HSE06 gives a Hf dopant on an Al site complexed with a Mg dopant on an Al site (Hf(Al)–Mg(Al)) in theta-alumina (ground-state structure at each charge state q) (remark: not checked against measurements) a relaxation volume for q = -1, EF at the VBM of 17.2 Å3 and an Ω_rel for q = -1 with EF at the conduction-band minimum of 9.9 Å3.
r2SCAN+rVV10 predicts that a polar Pca2_1 Hf0.5Zr0.5O2(001) slab between the (110) faces of two molybdenum electrodes shorted together (8 cation planes thick, ordered alloy, bcc Mo strained to fit the film, single domain, polarization counted from cubic fluorite, with Sn in place of all the outermost cations at its top interface, polarized away from the top interface) (remark: not checked against measurements; an interface reacted) has a fraction of the bulk out-of-plane polarization retained at the center of the film of 81 %.
rev-vdW-DF2 predicts that Co atom adsorbed on the surface of a freestanding 1T-HfS2 monolayer (remark: depends on the cell's size; such values missed their lab check) has a (0/−) level relative to the valence band maximum of 1.05 eV, a (0/−) level's depth below the conduction band minimum of 0.17 eV and a defect level ε(0/-1) with respect to the vacuum level of -5.47 eV.
r²SCAN predicts that a Zn atom (bonded to 5 O; to 4 O without the defect; 3.99 Å from the defect) at interstitial H (charge +1; as a hydroxyl; nearest metals Ga at 2.3 Å, Ga at 2.6 Å, In at 2.8 Å, Zn at 2.9 Å and In at 3.0 Å) in amorphous InGaZnO4 quenched at 3 K/ps (remark: not checked against measurements; a learned potential made the glass; includes a lasting rearrangement of the glass; without the cell's charged background, about 0.2 eV higher per unit of positive charge; with the core hole its sign may differ) has an initial-state Zn 1s binding energy relative to the average for zinc in the defect-free film of -0.23 eV and an initial-state chemical shift of the Zn 1s XPS binding energy from the same atom's defect-free value of -0.47 eV.
HSE06 ΔSCF on r2SCAN+rVV10 geometries predicts that a surface Hf atom (bonded to 4 O and 2 F, and to F of the adsorbate; 1.0 Å below the adsorbate-free surface's top heavy atom) beside intact adsorbed BF3 on fluorinated monoclinic HfO2(001), with 7.6 bridging F per nm² (coverage 0.95 per nm²) (remark: its lab check passed, but had no case like this; one of several forms of this termination; the surface is metastable, as it has a lower form; less sure for a transition metal in a compound) has a ΔBE(Hf 4f7/2) vs. the substrate peak of 0.31 eV.
r2SCAN+rVV10 gives wurtzite Al0.67Sc0.33N(0001) grown on Pt(111) and capped with Pd(111), under short-circuit conditions (8 cation planes thick, ordered alloy with zigzag chains of the rarer cation, fcc Pt and fcc Pd strained to fit the film, abrupt single-domain model, polarized away from the top interface, planes counted from the interface that the polarization points away from) (remark: not checked against measurements) a layer-averaged cation Bader charge (cation layer 7) of 2.23 e and a layer-averaged cation Bader charge (cation layer 8) of 2.19 e.
LAK on r2SCAN geometries predicts that an O atom (bonded to 3 In and 1 Ga; 2.77 Å from the defect) at an O vacancy with one H 3.6 Å away (charge -1; as H on metal; the missing O was bonded to 2 In and 1 Zn; the metals nearest to the vacant site are In at 1.6 Å, In at 2.1 Å, In at 2.2 Å, Zn at 2.6 Å and Zn at 3.1 Å) in amorphous In-Ga-Zn oxide (In:Ga:Zn = 3:1:1) (remark: such values missed their lab check; a learned potential made the glass; it may ionize in a larger cell; metals trap two of the electrons, and in HSE06 such forms are almost never as stable as charge +1) has a ¹⁷O quadrupole coupling constant (C_Q) of -1.89 MHz.
LAK on r2SCAN geometries predicts that an O atom (bonded to 2 In and 3 Zn; to 2 In and 2 Zn without the defect; 2.80 Å from the defect) at an O vacancy holding two H (charge 0; as two H on metals; the missing O was bonded to 2 In and 2 Zn; nearest metals Zn at 2.0 Å, In at 2.1 Å, Zn at 2.5 Å, In at 2.7 Å and In at 3.4 Å) in amorphous In-Zn oxide (In:Zn = 1:1) (remark: such values missed their lab check; a learned potential made the glass; the structure isn't a minimum in HSE06) has a ¹⁷O quadrupole coupling constant (C_Q) of 1.61 MHz.